Calculated properties

Within PET-OMat-S (machine-learned potential), tetragonal Au2Zn2In (#139) is found to have an average volume per atom of 19.2 Å3/atom.

Hf_Ti[0] (14-fold site) in triclinic HfTi4N (#2) (36-atom supercell, referenced to the pure elements) was studied in GGA-PBEsol, where its defect formation energy equals 0.30 eV.

Mn_Co[0] in orthorhombic MnCoB2 (#26) (32-atom supercell, referenced to the pure elements) was studied in BEEF-vdW (remark: doubtful: it includes the strain energy of another functional's geometry), where its defect formation energy equals -0.44 eV.

Within r²SCAN, a (10-10) film of Fe6Co5Ni (about 10 Å thick ({211} on the underlying cubic axes), with Pt for the outermost Fe) is found to have a computed energy gap of 0.00 eV.

The (110) facet of tetragonal Sc2NiIn (#123) (film thickness 4.5 Å) was studied in GGA-PBEsol, where its workfunction equals 3.62 eV.

V_Al[0] (site 3 of 3) in trigonal ordered In0.25Al0.75As (#156) (simulation box of 32 atoms) was studied in r²SCAN, where its mean outward relaxation of the nearest neighbours around the defect equals 0.023 angstrom and its maximum atomic displacement in the host lattice equals 0.223 angstrom.

Within HISS, the (110) facet of tetragonal Ga2SiSe (#122) (film thickness 8.0 Å) is found to have a computed energy gap of 1.72 eV.

Within PET-OMat-S (machine-learned potential), orthorhombic EuIrSn2 (#63) is found to have a formation enthalpy of -0.63 eV atom⁻¹.